{"compound": "monoclinic HfO₂", "system": "Ta-Ba pair (Ta_Hf–Ba_Hf), charge -2, spin 1/2, about C1 symmetry, nucleus: Ba with 7 O at 2.36 to 2.59 Å, part of the defect, 3.35 Å from the atom with the most spin", "method": "HSE06", "remark": "the sign means little, as η is near 1", "quadrupole coupling eQVzz/h of ¹³⁷Ba [MHz]": -86.5, "field-gradient asymmetry η": 0.91}